{"formula": "α-cristobalite SiO₂(101) with a single-silanol density of 4.9 nm⁻²", "case": "reaction O-SiH3* + MeNH2 → O-SiH2(NHMe)* + H2 (co-reactant's ligand exchange; following O-H* + SiH3(NiPr2) → O-SiH3* + HNiPr2; the grafted Si is bonded to one O of the surface), in-plane supercell area of 1.63 nm²", "xc": "rev-vdW-DF2//r²SCAN+rVV10", "remark": "not checked against measurements", "reactant adsorption energy (negative if bound) [eV]": -0.89, "E(separated products) − E(separated reactants) [eV]": -0.83, "energy of reaction ΔEr at the most favourable site studied (reactants and products both separated) [eV]": -0.97, "reaction energy from isolated reactants to adsorbed products (before desorption) [eV]": -0.89, "desorption energy of the gas-phase product [eV]": 0.06}